Formula; Space group; System; Functional; Remark; Result
Sb_3 cluster on the clean AlN(10-10) surface; -; lowest form found, unreacted with the surface; r2SCAN+rVV10; this method missed its lab check; "average adatom–adatom binding energy per atom of the cluster, isolated-adatom reference (positive = attractive) 0.70 eV; energy cost of splitting off one atom as an isolated adatom 0.68 eV; cluster binding energy per atom with respect to atoms in vacuum (> 0 if bound) 3.01 eV"
cristobalite-like GeSe2; No. 122; B(i); DD-RSH-CAM; the guest may have taken a host atom's site; "shortest B–Se bond length, q = +2 2.02 angstrom; shortest B–Se bond length, q = +1 2.01 angstrom"
bare ruthenium(0001); -; "reaction SiMe3Cl → C3H8ClSi* + H* (by C-H scission; SiMe3Cl = chlorotrimethylsilane), 1.01 nm² cell, gas at 10 Pa"; transition-state theory on rev-vdW-DF2//r2SCAN+rVV10; this method missed its lab check on sticking probabilities; "activation energy of the reaction from the adsorbed state, from the local Arrhenius slope at 250 °C 0.45 eV; log10 of the first-order rate constant for reaction of the adsorbed species, in s⁻¹, at 250 °C 8.0; log kb (base 10, backward reaction, s⁻¹) at 250 °C 2.6; log10 of the reactive uptake coefficient at 250 °C -2.2"
H interstitial in 3:2:1 (In:Ga:Zn) amorphous In-Ga-Zn oxide; -; mean over 4 sites with 1 In + 1 Zn around the site; HSE06; "a learned potential made the glass; not checked against measurements; in r2SCAN it would probably ionise first at some sites; a larger cell would probably lower r2SCAN's barrier at some sites"; minimum one-step migration barrier of H from a metal cation to a lattice oxygen, giving OH, in the -1 charge state 0.87 eV
substitutional P at a lattice site 1.7 Å below the ferromagnetic Ni(100) surface; -; -; BEEF-vdW on rescaled rev-vdW-DF2 geometries; the same calculation in rev-vdW-DF2 missed its lab check on pure metals; "E_f(P_Ni) vs. PH3(g) − 3/2 H2(g) and FM solid Ni -1.05 eV; E_segr from a like site at 5.2 Å depth to this site (negative if exothermic) 0.00 eV"
clean Si(001)-2×1; -; band of the Si-H stretch of SiH bonded to three Si (one mode per cell) at the reacting site after the step GeH4(g) → GeH3* + H* (at neighbouring atoms of two dimers in one row (bare Si and bare Ge)), 2.4 nm² cell; PBEsol; the product may have lower forms; average bond length for the stretching mode 1.510 angstrom
MoSi2; No. 139; freestanding 1.17-nm-thick (001)-oriented thin film, 9 atomic layers, both faces Si-terminated and cut 1.29 Å above the next Mo layer, with 9.7 Cl atoms/nm² adsorbed in an ordered layer on the top face; RPBE on rescaled r2SCAN geometries; "not checked against measurements; the adsorbed atoms are so close that they probably repel and overlap"; [E(slab + n Cl) − E(slab) − (n/2) E(Cl2)]/n without ZPE -1.74 eV
elementary step BH2N(CH3)2* + * → BHN(CH3)2* + H* on Mo(111); -; -; r2SCAN+rVV10//rev-vdW-DF2; not checked against measurements; ΔEr (each adsorbed species calculated separately) -0.32 eV